Calculated properties

| Crystal | Space group | System | Theory | Remark | Polycrystalline shear modulus in the Voigt-Reuss-Hill approximation [GPa] | Isotropic Young's modulus in the Voigt–Reuss–Hill (VRH) scheme [GPa] | C11 [GPa] | C12 [GPa] | C13 [GPa] | C33 [GPa] |
|---|---|---|---|---|---|---|---|---|---|---|
| SrCoCuZn | R3m, rhombohedral | - | DFT (PBEsol) | doubtful: the cell is unstable against strain in DFT | 30.32 | 78.85 | 162.0 | 62.51 | 19.23 | 98.93 |
| Zn2InSb2 | P-3m1 | - | MACE-MPA-0 (machine-learned potential) | - | 8.61 | 24.11 | 58.96 | 29.27 | 30.21 | 66.03 |
| Cu5Au2Al | I4/mmm, tetragonal | on the lattice of Cu5Zn2Al | MACE-MPA-0 (machine-learned potential) | - | 58.72 | 160.6 | 266.6 | 200.5 | 179.8 | 205.2 |
| CsSmO2 | R-3m | - | MACE-MPA-0 (machine-learned potential) | - | 37.24 | 94.42 | 155.0 | 47.53 | 25.34 | 114.6 |